Al5Hf3B (R32) was studied in HSE06, where its calculated energy gap equals 0.00 eV. Within r2SCAN+rVV10, Zr2CaTeO8 (Cmmm) (-1.5% biaxial strain parallel to (001)) is found to have a calculated smallest valence-to-conduction band gap at the same k-point of 3.406 eV.